Calculated properties

1. titanium vanadium oxide TiVO4 (Cmmm, #65), ε_biax = +3% in the (001) plane, all other strains zero: LDA (remark: doubtful: the average over energy may be far from the value at the Fermi level itself, and can even change the other way) density of states within about 0.2 eV of the Fermi level 0.471 states/eV per atom
2. FeCoC2O6 (R-3, #148), under biaxial strain of -0.8% in the (0001) plane: PBE+U density of states within about 0.2 eV of the Fermi level 0.429 states/eV per atom, spin polarisation near the Fermi level -100 %, largest spin moment on one atom 3.653 μB
3. NbMoSe2S2 (P3m1, #156), -1.5% strain along the [1-100] axis, no transverse cell relaxation: PBE+D3(BJ) density of states within about 0.2 eV of the Fermi level 0.464 states/eV per atom, energy relative to the unstrained cell 2.774 meV/atom, uniaxial stress, positive in tension -2.823 GPa
4. nickel telluride NiTe (P6_3/mmc, #194), constrained to the CrTe lattice: PBE (remark: doubtful) density of states within about 0.2 eV of the Fermi level 0.883 states/eV per atom, mean Fermi velocity 3.753 10⁵ m/s